DFT (r2SCAN) predicts that the (100) face of SiWO4 (Cmmm) (6.4 Å film) has a surface energy of 1.2 J/m².
DFT (PBEsol) gives ZrSnO4 (P2_1/c) a shear modulus (Hill average) of 96.67 GPa, a Young's modulus (Hill average) of 254.0 GPa, a Poisson's ratio (Hill average) of 0.314, a longitudinal speed of sound in a polycrystal of 7.318 km/s, a transverse speed of sound in a polycrystal of 3.813 km/s and an elastic Debye temperature of 564.4 K.
DFT (r2SCAN) predicts that the neutral oxygen self-interstitial (O_i) in ordered Sn0.75Ge0.25O2 (Immm) (24-atom cell, from the pure elements) (remark: doubtful: it includes the strain energy of another functional's geometry) has a formation energy of 2.4 eV.
DFT (PBE) predicts that ordered Al0.6Ga0.4P (I-4m2) has a density of 2.983 g/cm³, a mean distance to the nearest neighbour of 2.383 Å, a lattice constant a of 3.897 Å, a lattice constant c of 27.51 Å and a mean distance from Al to its 4 nearest neighbours of 2.383 Å.
DFT (PBE) gives tin on the indium site (Sn_In) (site 2 of 2) in ordered Sc0.5In0.5N (P-3m1) (1 in 9) a substitution energy of 0.3 eV.
DFT (LDA) gives the (11-20) face of CoNiAsSb (P3m1) (7.4 Å film) a density of states within about 0.2 eV of the Fermi level of 0.777 states/eV per atom.
rev-vdW-DF2 gives a free-standing 2D crystal of CdI2-type CoO2 (4 layers) a work function of 7.9 eV.
HSE06@PBE predicts that a free-standing 2D crystal of Hf2ZrS6 (C2/m) (1 layer) has a calculated smallest direct gap of 2.260 eV.
DFT (r2SCAN) gives ordered BTa0.5Nb0.5O4 (I-4m2) a formation energy of -2.9 eV per atom.
DFT (PBE) predicts that tin on the lead site (Sn_Pb) in Ag5Pb2O6 (P-31m) (1 in 4) has a substitution energy of -1.9 eV.
rVV10 gives a free-standing 2D crystal of TiS2 (P-3m1) (3 layers) a work function of 5.9 eV.
HSE06@PBE predicts that a free-standing 2D crystal of ordered SnS1.5Se0.5 (P2_1/m) (2 layers) has an ionization potential of 6.7 eV.
SevenNet-0 (machine-learned potential) predicts that the (100) face of TaV (P2_1/m) (5.5 Å film) has a surface energy of 3.1 J/m².
PBE+D3(BJ) predicts that neutral sulfur on the tungsten site (S_W) (site 4 of 4) in ordered WSe1.25S0.75 (Cm) (24-atom cell) has a mean outward shift of the defect site's first shell of neighbours of 0.029 Å and a largest shift of a host atom of 0.139 Å.
DFT (PBEsol) predicts that a neutral hydrogen interstitial (H_i) in hexagonal WSi2 (27-atom cell, W-rich) (remark: doubtful: it includes the strain energy of another functional's geometry) has a formation energy of 1.9 eV.
DFT (PBEsol) predicts that the (10-10) face of TiCoSi (P-62m) (20.6 Å film) has a work function of 4.0 eV.